rhombohedral MnPdAc2O6 (R-3, No. 148); r²SCAN+U; maximum on-site magnetic moment 3.72 μB; magnetization 0.00 T
orthorhombic Cs2NiAs2 (Immm, No. 71); r²SCAN (remark: the magnetic order is undecided); maximum on-site magnetic moment 0.47 μB; magnetization 0.00 T; Fermi-level spin polarization magnitude 0.0 %; energy advantage of parallel spin alignment over the best alternative arrangement -3 meV per magnetic atom
monoclinic CaFeF5 (C2/c, No. 15); r²SCAN+U+rVV10; maximum on-site magnetic moment 4.05 μB; magnetization 0.00 T; energy advantage of parallel spin alignment over the best alternative arrangement -38 meV per magnetic atom
FeSb2O4 (P42/mbc); r²SCAN+rVV10; maximum on-site magnetic moment 3.41 μB; magnetization 0.00 T; energy advantage of parallel spin alignment over the best alternative arrangement -14 meV per magnetic atom [lab value: ordered moment 3.8 μB (for Fe, 4.2 K)]
tetragonal CrO2 (I4/m, No. 87); r²SCAN+U; maximum on-site magnetic moment 1.88 μB; magnetization 0.67 T; Fermi-level spin polarization magnitude 100 %; energy advantage of parallel spin alignment over the best alternative arrangement 62.4 meV per magnetic atom [lab value: CrO2 (P42/mnm): saturation magnetisation 0.647 T (298 K)]
CsFeSe2 (C2/m); r²SCAN+rVV10; maximum on-site magnetic moment 3.33 μB; magnetization 0.00 T; energy advantage of parallel spin alignment over the best alternative arrangement -540 meV per magnetic atom
rhombohedral LuMg2RuO6 (R3, No. 146); r²SCAN; maximum on-site magnetic moment 1.59 μB; magnetization 0.00 T; energy advantage of parallel spin alignment over the best alternative arrangement -15 meV per magnetic atom
Mn2SiP3 (Imm2); r²SCAN; maximum on-site magnetic moment 3.70 μB; magnetization 0.00 T; Fermi-level spin polarization magnitude 0.0 %; energy advantage of parallel spin alignment over the best alternative arrangement -111.4 meV per magnetic atom
YFe4Cu2 (P42/mnm); r²SCAN; maximum on-site magnetic moment 2.91 μB; magnetization 1.23 T; Fermi-level spin polarization magnitude 41 %; energy advantage of parallel spin alignment over the best alternative arrangement 16 meV per magnetic atom
orthorhombic CrAsO4 (Imma, No. 74); r²SCAN+U (remark: the magnetic order is undecided); maximum on-site magnetic moment 2.44 μB; magnetization 0.15 T; energy advantage of parallel spin alignment over the best alternative arrangement -2 meV per magnetic atom
monoclinic LiCuFeF6 (P2, No. 3); r²SCAN+U; maximum on-site magnetic moment 4.04 μB; magnetization 0.49 T; energy advantage of parallel spin alignment over the best alternative arrangement -18 meV per magnetic atom
hexagonal BaFeBO4 (P6_3, No. 173); r²SCAN+U; maximum on-site magnetic moment 3.74 μB; magnetization 0.00 T; energy advantage of parallel spin alignment over the best alternative arrangement -13 meV per magnetic atom
cubic Ti4Fe3Cu (Im-3m, No. 229); r²SCAN; maximum on-site magnetic moment 1.85 μB; magnetization 0.04 T; Fermi-level spin polarization magnitude 27 %
triclinic Cu3Mo2O8(OH)2 (P-1, No. 2); r²SCAN; maximum on-site magnetic moment 0.70 μB; magnetization 0.06 T; energy advantage of parallel spin alignment over the best alternative arrangement -2 meV per magnetic atom
NiRuAs (P4/nmm); GGA-PBE; maximum on-site magnetic moment 0.50 μB; magnetization 0.23 T; Fermi-level spin polarization magnitude 69 %; energy advantage of parallel spin alignment over the best alternative arrangement 13 meV per magnetic atom
rhombohedral Li4Sn (R-3m, No. 166); r²SCAN; maximum on-site magnetic moment 0.04 μB; magnetization 0.03 T; Fermi-level spin polarization magnitude 36 %